compound & space group & functional & remark & top zone-centre optical mode [cm^-1] \\
\hline
ordered InP$_{0.6}$Sb$_{0.4}$ & Imm2 & PET-OMAD-S (machine-learned potential) & without LO-TO splitting & 323 \\
WMoC & P3m1 & PET-OMAD-S (machine-learned potential) & without LO-TO splitting & 639 \\
ordered Sc$_{0.8}$In$_{0.2}$N & C2/m & PET-MAD-S 1.6 (machine-learned potential) & without LO-TO splitting & 599 \\
ordered Cd$_{0.5}$Zn$_{0.5}$Se$_{0.25}$Te$_{0.75}$ & R3m & PBE & without LO-TO splitting & 184 \\
ordered InSe$_{0.5}$S$_{0.5}$ & Pmn2$_1$ & PBEsol & without LO-TO splitting & 292 \\
ScNbB$_2$ & Pmn2$_1$ & PBE & without LO-TO splitting & 688 \\
Fe$_2$CoNi & P4/mmm & PBEsol & without LO-TO splitting & 261 \\
CaCdS2O8 & Amm2 & SevenNet-l3i5 (machine-learned potential) & without LO-TO splitting & 1075 \\
Pb5S4Se & C2/m & PET-OMat-S (machine-learned potential) & without LO-TO splitting & 206 \\
Cu$_2$GaBi & P$\bar{6}$m2 & PBEsol & without LO-TO splitting & 247 \\
TiTaSiGe & Cm & PET-OMat-S (machine-learned potential) & without LO-TO splitting & 398 \\
TiVSi$_4$ & F222 & MACE-MPA-0 (machine-learned potential) & without LO-TO splitting & 411 \\
Pt2Pd3 & C2/m & EAM (force field) & without LO-TO splitting & 211 \\
In$_3$Ga$_3$Se$_5$Te & Cm & MACE-MPA-0+D3(BJ) (machine-learned potential) & without LO-TO splitting & 254 \\
Al$_2$CTe & R3m & PBEsol & without LO-TO splitting & 686 \\
In$_6$Se$_5$S & Cm & PET-OMat-S+D3(BJ) (machine-learned potential) & without LO-TO splitting & 273 \\